First-principles data

Task: estimate the PBE0 result for Zn2Hg2Se2STe (space group Pm).
Answer: energy of mixing from Hg4Se2STe and Zn4Se2STe in the Pm structure 5.768 meV/atom